Calculations on CeI2Br6 (space group C2/c) with r²SCAN+rVV10 yield a computed spin-orbit-corrected direct band-gap energy of 0.11 eV.
With r²SCAN+rVV10, we obtain for C14H20AuNS (space group P-1) a computed spin-orbit-corrected direct band-gap energy of 2.78 eV.
Calculations on Sr3BiAs (space group P21/c) with r²SCAN+rVV10 yield a computed spin-orbit-corrected direct band-gap energy of 0.63 eV.
With r²SCAN+rVV10, we obtain for tetragonal actinium gallium telluride (Ac5GaTe8) (space group No. 82) a computed spin-orbit-corrected direct band-gap energy of 1.54 eV.
Calculations on Tl2Ag3(PO4)3 (space group C2/c) with r2SCAN yield a computed spin-orbit-corrected direct band-gap energy of 0.77 eV.
With r²SCAN+rVV10, we obtain for TlAcSe2 (space group R-3m) a computed spin-orbit-corrected direct band-gap energy of 2.02 eV.
With r2SCAN, we obtain for triclinic Na2Li8U11W2O44 (space group No. 2) a computed spin-orbit-corrected direct band-gap energy of 1.29 eV.
With r²SCAN+rVV10, we obtain for Ba2Ag2TeSe2 (space group C2/m) a computed spin-orbit-corrected direct band-gap energy of 1.15 eV.
With r2SCAN, we obtain for monoclinic strontium beryllium protactinium nitride (SrBePaN3) (space group No. 11) a computed spin-orbit-corrected direct band-gap energy of 2.40 eV.
With r2SCAN, we obtain for RbK2IF8 (space group I-4m2) a computed spin-orbit-corrected direct band-gap energy of 4.19 eV.
Calculations on Cs2Au2Se3 (space group C2/c) with r²SCAN+rVV10 yield a computed spin-orbit-corrected direct band-gap energy of 1.57 eV.
Calculations on Cs2ThBrCl5 (space group I4mm) with r²SCAN+rVV10 yield a computed spin-orbit-corrected direct band-gap energy of 4.80 eV.
With r2SCAN, we obtain for monoclinic tungsten manganese phosphide (WMn2P12) (space group No. 15) a computed spin-orbit-corrected direct band-gap energy of 0.47 eV.
With r2SCAN, we obtain for monoclinic rubidium thallium vanadium oxide (RbTlV2O6) (space group No. 15) a computed spin-orbit-corrected direct band-gap energy of 3.11 eV.
Calculations on monoclinic KTlSiTe2Se (space group No. 12) with r²SCAN+rVV10 yield a computed spin-orbit-corrected direct band-gap energy of 1.29 eV.
Calculations on K2TlBiCl6 (space group R3) with r²SCAN+rVV10 yield a computed spin-orbit-corrected direct band-gap energy of 2.27 eV.
Calculations on tetragonal potassium thallium protactinium fluoride (KTl2PaF8) (space group No. 119) with r2SCAN yield a computed spin-orbit-corrected direct band-gap energy of 3.30 eV.
With r2SCAN, we obtain for cubic actinium gold scandium oxide (AcAu3Sc4O12) (space group No. 204) a computed spin-orbit-corrected direct band-gap energy of 2.25 eV.
Calculations on RbTl2RhBr6 (space group P21/c) with r²SCAN+rVV10 yield a computed spin-orbit-corrected direct band-gap energy of 1.56 eV.
With r2SCAN, we obtain for trigonal sodium actinium iridium hydride (Na2AcIrH8) (space group No. 164) a computed spin-orbit-corrected direct band-gap energy of 3.18 eV.
Calculations on monoclinic lead bismuth oxide (PbBi2O4) (space group No. 12) with r²SCAN+rVV10 yield a computed spin-orbit-corrected direct band-gap energy of 2.20 eV.
Calculations on monoclinic CsReOF6 (space group No. 14) with r2SCAN yield a computed spin-orbit-corrected direct band-gap energy of 3.53 eV.
With r²SCAN+rVV10, we obtain for monoclinic thallium calcium tantalum sulfide (Tl3Ca2TaS6) (space group No. 12) a computed spin-orbit-corrected direct band-gap energy of 0.95 eV.
Calculations on monoclinic cesium tantalum fluoride (Cs2TaF7) (space group No. 15) with r2SCAN yield a computed spin-orbit-corrected direct band-gap energy of 6.11 eV.
With r²SCAN+rVV10, we obtain for Tl3SeBr (space group C2/m) a computed spin-orbit-corrected direct band-gap energy of 0.96 eV.
Calculations on Sr3Sn2S7 (space group Pbam) with r2SCAN yield a computed spin-orbit-corrected direct band-gap energy of 0.80 eV.
With r2SCAN, we obtain for Lu3AuO6 (space group P-1) a computed spin-orbit-corrected direct band-gap energy of 2.30 eV.
Calculations on tetragonal potassium calcium tin sulfide (K2CaSnS4) (space group No. 121) with r²SCAN+rVV10 yield a computed spin-orbit-corrected direct band-gap energy of 2.99 eV.
Calculations on tetragonal barium tin sulfide (Ba3SnS5) (space group No. 140) with r²SCAN+rVV10 yield a computed spin-orbit-corrected direct band-gap energy of 2.10 eV.
Calculations on SrGaSnH (space group P3m1) with r2SCAN yield a computed spin-orbit-corrected direct band-gap energy of 0.78 eV.
With r²SCAN+rVV10, we obtain for trigonal thallium calcium bismuth iodide (TlCaBiI6) (space group No. 149) a computed spin-orbit-corrected direct band-gap energy of 1.77 eV.
Calculations on rhombohedral rubidium gold arsenide (Rb3Au3As2) (space group No. 166) with r²SCAN+rVV10 yield a computed spin-orbit-corrected direct band-gap energy of 1.27 eV.